Calculated properties

## sodium bismuth oxide NaBiO<sub>2</sub> (No. 15), neutral V<sub>O</sub>
DFT-r2SCAN results
net magnetic moment of the vacancy supercell relative to the pristine supercell: 0.00 μ_B